Calculated properties

InGaZnO4 (amorphous, quench rate = 3 K/ps), In atom (bonded to 5 O; 3.88 Å from the defect) at an O vacancy holding one H (charge +1; as H on metal; the missing O was bonded to 1 In, 1 Ga and 2 Zn; nearest metals Zn at 1.7 Å, Zn at 1.8 Å, Ga at 2.1 Å, In at 3.0 Å and Zn at 3.2 Å) by HSE06 on r²SCAN geometries (remark: such values missed their lab check, which had only other elements; a learned potential made the glass; includes a lasting rearrangement of the glass) -> quadrupole coupling C_Q of ¹¹⁵In 99 MHz